Calculated properties

## bare Ru(0001) facet, reaction NMe2* → NMe* + CH3* (ligand's decomposition on a metal; following HNMe2 → NMe2* + H), 1.01 nm² cell
r²SCAN+rVV10 results
transition-state interatomic distance of the N–C bond broken in the reaction: 1.96 Å
ν_i(TS), lower bound: 622 cm^-1

## the aqueous conversion of [WO(C2H2O3)(OH)2(H2O)] (distorted octahedral, singlet, ligand bound by 1 alcohol O and 1 carboxyl O) to [WO2(C2H3O3)(OH)] (trigonal bipyramidal, singlet, ligand bound by 1 alcohol O and 1 carboxyl O, protonated at carboxyl O), balanced by liquid water; ligand, in any protonation state: glycolate
ωB97M-V/SMD//B3LYP-D4 with no outer waters results
remark: not checked against measurements
standard Gibbs energy difference (products − reactants) at 25 °C: 16.1 kJ/mol

## charge-compensated Dy-doped tetragonal ZrO2 (P42/nmc) with Dy on 12.5% of cation sites and vacancies on 3.12% of O sites, stress-free, one quasi-random Zr28Dy4O62 cell
LDA results
remark: not checked against measurements; 4f levels left out
calculated band-gap energy (counting any defect levels): 3.88 eV

## Si3N4 on Si(001), Si atom (bonded to 1 H at 1.49 Å and 3 Si at 2.32 to 2.33 Å; bonded to the added H; 5.4 Å into the Si from the interface) at a Si vacancy with added 2 H (charge +1; spin moment 1 μB; 3.8 Å into the Si from the interface) in a stack
PBEsol ΔSCF on HSE06 geometries results
remark: atoms' shifts narrowly missed their lab check; one small model of the interface; the mean of any spin-split line; the frozen core made Si's shifts 12% too large in test molecules
Si 2p CLS vs. the average BE inside defect-free Si: 0.00 eV